## Sc2CF2 (P-3m1), N on C's site, in the growth that favours it most
r²SCAN+rVV10 with HSE06 band edges results
remark: further charges may be stable
energy of formation for net charge +1 with the electron chemical potential at the VBM: -1.76 eV

## C10H14B2CdCl4N2O4 (P-1), v_{H} defect, site 2i at 0.47 0.52 0.9, in equilibrium with the phases into which the crystal would decompose
r²SCAN+rVV10 with HSE06 band edges results
energy of formation for net charge +1 with the electron chemical potential at the VBM: -0.35 eV
energy of formation for net charge -1 with the electron chemical potential at the VBM: 5.46 eV